Calculated properties

Compound & Symmetry & Functional & Result \\
\hline
Ir$_{4}$Ni & I4/m & PBEsol+SOC & mean density of states in a window of roughly ±0.4 eV centred on E$_{F}$ 1.164 states/eV per atom \\
MoIr$_{4}$Al$_{3}$ & P4/mmm & PBEsol+SOC & mean density of states in a window of roughly ±0.2 eV centred on E$_{F}$ 0.706 states/eV per atom \\